First-principles data

crystal  case  theory  surface energy σ [J m-2]
L12 Ir3U (111)  4.6 Å thick layer  DFT (r2SCAN)  2.2